DFT results

* SrBa2B2S6 in C2/m, No. 12, hole carriers: HSE06 + spin-orbit coupling Seebeck coefficient at 600 K (doping 1e+18 per cm³) 654 μV/K, Seebeck coefficient at 600 K (doping 1e+19 per cm³) 456 μV/K, Seebeck coefficient at 600 K (doping 1e+20 per cm³) 262 μV/K, Seebeck coefficient at 600 K (doping 1e+21 per cm³) 95 μV/K
* chalcopyrite SnZnAs2 in I-42d, No. 122, hole carriers: r²SCAN + spin-orbit coupling (remark: The undoped crystal's own electrons and holes change the coefficient by 10 μV/K or more up to 10¹⁸ per cm³ at 600 K and up to 10¹⁹ at 900 K, and the second set's often at heavier doping and lower temperature too. Those values, of which some even have their sign reversed, hang on the gap, and on giving electrons and holes the same relaxation time. r2SCAN usually makes a gap too narrow. HSE06 gives these bands a gap of 0.71 eV) highest power factor over relaxation time (300 K) 8.5 ×10¹⁰ W/(m K² s), highest power factor over relaxation time (600 K) 30 ×10¹⁰ W/(m K² s), highest power factor over relaxation time (900 K) 59 ×10¹⁰ W/(m K² s)
* Cu2La2O5 in C2/m, No. 12: r2SCAN formation energy -2.38 eV/atom
* YB4 in P4/mbm, No. 127: r2SCAN resistivity rise at 300 K 0.48 % per K, resistivity at 77 K 1.6 μΩ cm, resistivity of 8nm wire along best of three axes at 300 K 34 μΩ cm, current weighted mean free path at 300 K 19 nm, Drude lifetime at 300 K 23 fs, electronic thermal conductivity by Wiedemann Franz at 300 K 39 W/(m K)